1. LiSr2PO (P4/mmm): DFT-PBEsol elastic constant C44 42.93 GPa, Poisson's ratio (Voigt–Reuss–Hill average) 0.199, vL (polycrystal) 5.636 km/s, transverse acoustic velocity vT in polycrystalline form 3.455 km/s, θD from the mean sound velocity 418.6 K
2. Hf2Ti2C (No. 164), lattice parameters set to Hf2Ti2O values: DFT-HSE06 density of states within about 0.2 eV of the Fermi energy 0.405 states/eV per atom
3. Na2SrPbBr6 (No. 146): DFT-PBEsol volume per atom 33 Å^3/atom
4. Y6NbSe12 (R-3): DFT-HSE06 calculated E_gap 0.0 eV
5. BaSrCaFeS6 (No. 216): DFT-HSE06 minimum optical phonon frequency ω_min at the Γ point (imaginary modes negative) -91.00 cm^-1
6. Ti3Mg2 (No. 166), -1.6% equibiaxial strain in (0001): PBEsol+DMFT maximum PM-phase persistent d-shell moment 0.635 μ_B, maximum instantaneous local moment of a d shell 1.839 μ_B, m*/m_band 1.479
7. KPN2 (Fd-3m): DFT-PBEsol bulk modulus K 176 GPa
8. TaV2C2 (No. 166): DFT (LDA) E_f -0.5 eV atom⁻¹
9. HgP2 (No. 12): DFT-PBEsol E_f 0.3 eV atom⁻¹
10. CsRbSrTe2O8 (No. 160): TASK me* 0.68 m_0
11. In3GaAl2As6 (No. 156): DFT-PBEsol minimum optical phonon frequency ω_min at the Γ point (imaginary modes negative) 29.98 cm^-1
12. Hf2N2S (P-3m1), +2.25% uniaxial strain along [0001], other dimensions held: WC calculated E_gap 0.8 eV
13. Rb2TiF6 (No. 225), lattice parameters set to Cs2TiF6 values: B3PW91 strong optical absorption onset E_onset at 10 μm⁻¹ 7.739 eV, spectral reflectance at 589 nm 3.016 %, index of refraction at 589 nm 1.420, extinction coefficient at 589 nm 0.000, index of refraction at 193 nm 1.579, extinction coefficient at 193 nm 0.000
14. Ti4WNi3 (No. 123): r2SCAN+rVV10 volume per atom 14 Å^3/atom
15. CdIn2PbAs4 (No. 121): DFT-r2SCAN theoretical density 6.025 g/cm^3, average nearest-neighbor distance 2.660 Å, lattice parameter a 6.162 Å, cell parameter along the c axis 12.32 Å, Pb-site bond length averaged over the 4 nearest neighbours 2.718 Å
16. TiRhCoZn (No. 216), at p = 20 GPa: PET-MAD-S 1.6 (machine-learned potential) minimum optical phonon frequency ω_min at the Γ point (imaginary modes negative) 260.3 cm^-1
17. LaAgZnGa2 (No. 119): DFT-PBEsol electrical resistivity at 300 K 15 micro-ohm cm
18. SrMgHgN2 (No. 107): vdW-DF-cx E_f -0.6 eV atom⁻¹
19. Pd5Ag3 (Cmmm), -0.8% uniaxial strain along [010]: DFT-r2SCAN density of states within about 0.2 eV of the Fermi energy 0.749 states/eV per atom, ΔE vs. the undeformed cell 0.263 meV atom⁻¹, applied uniaxial stress (σ > 0 for tension) -0.553 GPa
20. LiHgBiF6 (No. 143), [0001] axis strained by +1%, remaining dimensions unchanged: DFT-PBEsol (remark: without LO-TO splitting) highest-frequency Γ mode without LO–TO splitting 403 cm^-1
21. CdHg2Zn2Te5 (R3m): DFT-r2SCAN volume per atom 33 Å^3/atom
22. Y4AgAu3Te2 (No. 44): DFT-PBEsol E_f -0.9 eV atom⁻¹
23. HfTiTaSn (P4mm): DFT-r2SCAN phonon-limited basal-plane resistivity at 300 K 31.89 micro-ohm cm, ρph(300 K) along c 35.40 micro-ohm cm, EPC constant λ 0.406, mean free path le of conduction electrons at 300 K 4.787 nm
24. AlZr2Sn (I4/mmm): DFT-r2SCAN volume per atom 21 Å^3/atom
25. TaTiSi2As2 (No. 99): DFT-HSE06 density of states within about 0.2 eV of the Fermi energy 0.230 states/eV per atom
26. Y3LuCo4 (No. 8): PET-MAD-S 1.6 (machine-learned potential) (remark: without LO-TO splitting) highest-frequency Γ mode without LO–TO splitting 287 cm^-1
27. LaGeNO2 (Imma): DFT-PBEsol me* 0.76 m_0
28. Ta8Cd (I4/mmm): DFT-PBEsol (remark: without LO-TO splitting) highest-frequency Γ mode without LO–TO splitting 180 cm^-1
29. Ge2Si3C3 (No. 156): DFT-PBEsol volume per atom 13 Å^3/atom
30. Rb4CdP2 (R-3m): DFT-HSE06 calculated E_gap 1.2 eV
31. Ba3Y4O9 (No. 146): DFT-PBEsol E_f -3.3 eV atom⁻¹
32. ZnSiN2 (No. 122), at p = 10 GPa: DFT (LDA) volume per atom 10 Å^3/atom